{"compound": "Cs2Hg2I4Br2·H2O", "space_group": "Pc", "system": "(001) surface plane", "method": "r2SCAN+rVV10", "surface energy [J/m2]": 0.21}
{"compound": "Ca8Ga12O25(O2)", "space_group": "Cmm2", "system": "(311) surface plane", "method": "r²SCAN", "surface energy [J/m2]": 1.13}
{"compound": "Ni(NO3)2", "space_group": "Pa-3", "system": "(110) surface", "method": "r2SCAN+U+rVV10", "surface energy [J/m2]": 0.52}
{"compound": "MgAl2GeAs4", "space_group": "Pmn21", "system": "(230) surface plane", "method": "r2SCAN+rVV10", "surface energy [J/m2]": 0.82}
{"compound": "Li2ZnSnSe2S2", "space_group": "Pc", "system": "(101) surface plane", "method": "r²SCAN", "surface energy [J/m2]": 0.43}
{"compound": "Cu13NiO8", "space_group": "Cm", "system": "(001) surface plane", "method": "r²SCAN", "surface energy [J/m2]": 0.30}
{"compound": "Co2OsAl3", "space_group": "P-3m1", "system": "(11-20) surface", "method": "r²SCAN", "surface energy [J/m2]": 2.45}
{"compound": "KNa2Sb", "space_group": "Fm-3m", "system": "(331) surface plane", "method": "r2SCAN+rVV10", "surface energy [J/m2]": 0.45}
{"compound": "LaBiGa2O6", "space_group": "Cmc21", "system": "(201) surface plane", "method": "r²SCAN", "surface energy [J/m2]": 1.13}
{"compound": "Al16Sb19", "space_group": "R3", "system": "(02-21) surface plane", "method": "r2SCAN+rVV10", "remark": "may be polar", "surface energy [J/m2]": 0.84}
{"compound": "Ti6O2N", "space_group": "P-31m", "system": "(10-10) surface", "method": "r²SCAN", "surface energy [J/m2]": 2.12}
{"compound": "Ba2Pd3PtTl2In2", "space_group": "Pm", "system": "(010) surface", "method": "r²SCAN", "surface energy [J/m2]": 0.72}
{"compound": "La2Ni7Al3", "space_group": "P2/m", "system": "(100) surface plane, treated as non-magnetic", "method": "r²SCAN", "surface energy [J/m2]": 1.53}
{"compound": "GaTaO4", "space_group": "Pbcn", "system": "(110) surface", "method": "r²SCAN", "surface energy [J/m2]": 1.15}
{"compound": "K2TiO3", "space_group": "Cc", "system": "(201) surface", "method": "r²SCAN", "surface energy [J/m2]": 0.58}
{"compound": "CuSc6Hf2N9", "space_group": "R-3m", "system": "(0001) surface plane", "method": "r²SCAN", "surface energy [J/m2]": 1.42}